DFT results

[RPBE] Hf grain-boundary diffusion in fcc Ir along the Σ5 (210)[001] symmetric tilt boundary (remark: the same calculation in r2SCAN missed its lab check): segregation energy from its most stable site in bulk Ir (negative if bound) = -0.81 eV